Computed values

We ran r2SCAN+D3(BJ) on a (100)-oriented surface of AsFrNa2S4 [I-42m] (7.2 Å thick film) and found that its conduction band minimum below the vacuum level is 3.2 eV.
We ran PBEsol on a (100)-oriented surface of FrH5Rb4 [Immm] (4.2 Å thick film) and found that its conduction band minimum below the vacuum level is 0.9 eV.
We ran HSE06 on a (001)-oriented surface of N3WY [C2/c] (11.6 Å thick film) and found that its conduction band minimum below the vacuum level is 3.6 eV.
We ran r2SCAN on the (001) surface of CsI4 [P21/c] (15.3 Å film) and found that its conduction band minimum below the vacuum level is 3.7 eV.
When a (100)-oriented surface of AgF2Na [C2/m] (10.9 Å thick film) is calculated with HSE06, the conduction band minimum below the vacuum level is 3.2 eV.
When a two-dimensional structure of PtS2Se2Sn [C2/m] (2-layer) is calculated with rev-vdW-DF2, the conduction band minimum below the vacuum level is 5.2 eV.
We ran HSE12s on a (100)-oriented surface of layered perovskite LaNaO4Ti (9.4 Å thick film) and found that its conduction band minimum below the vacuum level is 1.3 eV.
We ran vdW-DF3-opt2 on the (110) surface of SrPbSe2 [P4/mmm] (12.3 Å film) and found that its conduction band minimum below the vacuum level is 3.1 eV.
When a (010)-oriented surface of BrN3Pb [Pnma] (4.2 Å thick film) is calculated with r2SCAN, the conduction band minimum below the vacuum level is 3.2 eV.
When a two-dimensional structure of In2SSe [P63mc] (1 ML) is calculated with r2SCAN+D3(BJ)-ATM+SOC (remark: doubtful), the conduction band minimum below the vacuum level is 4.4 eV.
When a two-dimensional structure of MoSSe3W [P2/m] (1 ML) is calculated with optB88-vdW (remark: doubtful), the conduction band minimum below the vacuum level is 3.7 eV.
When a (11-20)-oriented surface of BiBr6CsGe [P312] (7.3 Å thick film) is calculated with HSE12s, the conduction band minimum below the vacuum level is 3.6 eV.